Simulation summary

- HfMgSb (001) (P4/nmm), 14.7 Å film: HSE12 (remark: doubtful: it includes the strain energy of another functional's geometry) surface formation energy 0.61 J m⁻²
- NdY3S6 (P21/m), (001) surface, 10.6 Å film: DFT (r2SCAN) (remark: doubtful: it includes the strain energy of another functional's geometry) surface formation energy 0.97 J m⁻²
- RuPdGa2 (Fm-3m), (110) surface, 6.4 Å film: DFT (r2SCAN) surface formation energy 1.31 J m⁻²
- Pt2SiSr (11-20) (P6222), 4.1 Å film: MS0 (remark: doubtful: it includes the strain energy of another functional's geometry) surface formation energy 1.22 J m⁻²
- CsBH4 (F-43m), (001) surface, 10.8 Å film: PET-OMAD-S (machine-learned potential) surface formation energy 0.08 J m⁻²
- Ca2CuO3 (Immm), (100) surface, 6.5 Å film: hybrid DFT (HSE06) (remark: doubtful: it includes the strain energy of another functional's geometry) surface formation energy 1.37 J m⁻²
- CaNiSi2 (P63/mmc), (11-20) surface, 3.8 Å film: rMS-RPBEl (remark: doubtful: it includes the strain energy of another functional's geometry) surface formation energy 1.14 J m⁻²
- Mo4TaW4 (100) (I4/mmm), 9.5 Å film: EAM (force field) surface formation energy 2.55 J m⁻²
- MnScSi (100) (P4/nmm), 3.7 Å film: DFT (PBEsol) surface formation energy 2.07 J m⁻²
- Cu2S4SiSr (100) (I-42m), 6.1 Å film: DFT (r2SCAN) surface formation energy 0.40 J m⁻²
- V2NiCu (P4/mmm), (110) surface, 5.3 Å film: MACE-MPA-0 (machine-learned potential) surface formation energy 2.13 J m⁻²
- Mg2Pd3Sn3 (10-11) (P63/mcm), 10.9 Å film: DFT (r2SCAN) surface formation energy 0.74 J m⁻²